Calculated properties

crystal  symmetry  system  functional  remark  result
calcium metavanadate  C2/m, No. 12  structure from r2SCAN relaxation  G₀W₀@HSE06  -  calculated minimum direct band gap 5.43 eV
NbCuO3  C2/m, No. 12  Nb-site Ni, 4h site at (0, 0.2, 0.5), under the most favorable growth conditions for the defect  r2SCAN with HSE06 band edges  -  defect formation energy at mid-gap 1.16 eV
IrFeNb14  P4/mmm, No. 123  -  r2SCAN with spin–orbit coupling  -  MCA constant 0.025 MJ/m³; magnetocrystalline anisotropy (MCA) 0.043 meV per magnetic atom
AuNi3N  Pmmm, No. 47  -  r²SCAN  -  main component Vzz of the EFG tensor at Au -3.52 ×10²¹ V/m²; (Vxx − Vyy)/Vzz at the Au site 0.20; Au quadrupolar coupling magnitude 46.6 MHz; highest Au NQR frequency 23.4 MHz
Co(VO)2(PO4)2·4H2O  P-1  at 300 K  r2SCAN+U  -  median free path ℓ of the phonons that carry heat 8.5 nm; thermal-conductivity-weighted median phonon lifetime 3.6 ps
ringwoodite (magnesium orthosilicate)  -  Mg-site Al, under the most favorable growth conditions for the defect  r2SCAN with HSE06 band edges  further charges may be stable  E_form at the VBM (q = +1) -3.66 eV; E_form at the VBM (q = 0) 2.82 eV
TbPtGa  Pnma  -  r²SCAN  -  main component Vzz of the EFG tensor at Pt 28.8 ×10²¹ V/m²; (Vxx − Vyy)/Vzz at the Pt site 0.31
RhPt2Bi4  C2/m  -  r²SCAN  -  (Vxx − Vyy)/Vzz at the Rh site 0.84; main component Vzz of the EFG tensor at Pt -6.80 ×10²¹ V/m²; (Vxx − Vyy)/Vzz at the Pt site 0.40